DFT results

When Ni₁₂VTi₃ (space group P4/mmm) is calculated with r2SCAN, the maximum ρλ over the transport axes is 55.6 ×10⁻¹⁶ Ω m² and the current spin polarisation P is -14 %.

When GaMgSi (space group Pnma) is calculated with r2SCAN, the interband contribution to ε2 at 0.5 eV is 74, the interband contribution to ε2 at 0.75 eV is 48, the interband contribution to ε2 at 1 eV is 47, the interband contribution to ε2 at 1.25 eV is 39, the interband contribution to ε2 at 1.5 eV is 37 and the interband contribution to ε2 at 2 eV is 26.

When CuSrLi₃N₂ (space group I4₁md) is calculated with r2SCAN, the average Bader volume per Li atom is 3.3 Å3, the average Bader volume per Sr atom is 19.5 Å3, the average Bader volume per Cu atom is 21.3 Å3 and the average Bader volume per N atom is 21.8 Å3.

We ran r2SCAN+rVV10 on InSbS₃ (space group Pnma) and found that its number of 3p electrons per sulfur atom in filled states is 4.6 and its occupied S 3p band center relative to the valence band maximum is -2.28 eV.

We ran r2SCAN+rVV10 shifted to the HSE06 gap on SnCs₃Te₃ (space group C2/c) and found that its calculated absorption onset relative to the band gap is 0.08 eV, its threshold energy for direct absorption of 10 per micrometer is 2.09 eV, its linear absorption coefficient (direct transitions, 589 nm) is 11 per μm and its ideal PCE at 0.5 μm absorber thickness (direct transitions only) is 22.9 %.

We ran r2SCAN on Zr3Mn (space group Immm) and found that its 4d-projected local density of states at the Fermi level per eV per zirconium atom is 0.94 and its 3d-projected local density of states at the Fermi level per eV per manganese atom is 0.39.

When Rb2LiEuI6 (space group Fm-3m) is calculated with r2SCAN+rVV10, the μ0M is 0.17 T and the spin polarization of the density of states at the Fermi level is 74 %.

When NpGdO₄ (space group P4/mmm) is calculated with r2SCAN+U, the number of 5d electrons per gadolinium atom in filled states is 1.1, the occupied Gd 5d band center relative to the valence band maximum is -3.40 eV, the number of 4f electrons per gadolinium atom in filled states is 7.1, the occupied Gd 4f band center relative to the valence band maximum is -2.62 eV, the number of 6d electrons per neptunium atom in filled states is 1.4 and the occupied Np 6d band center relative to the valence band maximum is -4.00 eV.

We ran r2SCAN on Sn₂Au₇Rb₄ (space group R-3m) and found that its optical absorption per unit volume of a small spherical particle in water between 400 and 700 nm is 19 μm²/μm³ and its optical absorption per unit volume of a small spherical particle in water between 700 and 1350 nm is 7.0 μm²/μm³.

When Hf4AlC2Bi (space group P-6m2) is calculated with r2SCAN, the Vzz at the Al nucleus is -5.47 ×10²¹ V/m², the ηQ(Al) is 0.00, the unsigned quadrupole coupling constant (QCC) of Al is 19.4 MHz, the position of the highest-frequency peak in the aluminum NQR spectrum is 5.82 MHz, the Vzz at the C nucleus is 0.19 ×10²¹ V/m² and the ηQ(C) is 0.00.

We ran r2SCAN+rVV10 on C12H21BrO3 (space group P-1) and found that its number of 2p electrons per carbon atom in filled states is 2.9, its occupied C 2p band center relative to the valence band maximum is -4.16 eV, its number of 1s electrons per hydrogen atom in filled states is 0.7, its occupied H 1s band center relative to the valence band maximum is -4.61 eV, its number of 2p electrons per oxygen atom in filled states is 4.6 and its occupied O 2p band center relative to the valence band maximum is -3.47 eV.

When CuRb₂CsO₂ (space group I4/mmm) is calculated with r2SCAN+rVV10 shifted to the HSE06 gap, the long-wavelength refractive index is 1.83, the clamped-ion dielectric permittivity ε(∞) is 3.33, the refractive index at 589 nm is 1.89, the long-wavelength Δn is 0.020, the double refraction for 589 nm light is 0.022 and the Abbe number Vd is 17.

When 1T-manganese diselenide is calculated with r2SCAN+rVV10, the Mn magnetic moment is 3.33 μB and the Se magnetic moment is -0.17 μB. In experiments on MnSe2 (pyrite, Pa-3), the ordered moment is 5 μB (for Mn).

When CeLi₂CsBr₆ (space group R-3) is calculated with HSE06, the calculated smallest direct gap is 4.83 eV.

When TlLiTeS₃ (space group Cmcm) is calculated with r2SCAN, the formation enthalpy is -0.47 eV/atom.

When InCo₂FeC (space group P4/mmm) is calculated with r2SCAN, the dNN(Fe–C) is 1.92 angstrom, the dNN(Co–C) is 1.93 angstrom and the dNN(Co–In) is 2.72 angstrom.